Calculated properties

| compound | space group | theory | conduction band edge slope dE_c/dT at 300 K with fixed lattice parameters [meV/K] | zero-point shift ΔE$_{CBM}$ excluding lattice expansion [meV] | CBM renormalization at 300 K without thermal expansion [meV] |
|---|---|---|---|---|---|
| AgYO$_2$ | P6$_3$/mmc, hexagonal | r²SCAN | -0.60 | -147 | -280 |